First-principles data

At the HSE06 ΔSCF on r2SCAN+rVV10 geometries level, a C atom (in a molecule with no bond to the surface; bonded to 3 H and Si; one of 2 alike) of intact adsorbed SiMe2(NMe2)2 on hydroxylated α-cristobalite SiO2(101) (single silanols, 4.9 OH/nm²) (0.61 nm⁻² coverage) (remark: its lab check passed, but had no case like this) shows a BE(C 1s) relative to E_vac of the surface prior to adsorption (single-line experimental calibration) of 290.06 eV.